Compound & Space group & System & Method & (0001) out-of-plane strain [%] \\
\hline
CdMn4S5 & R-3m & -0.75% biaxial strain in the (0001) plane & PBEsol & 0.701 \\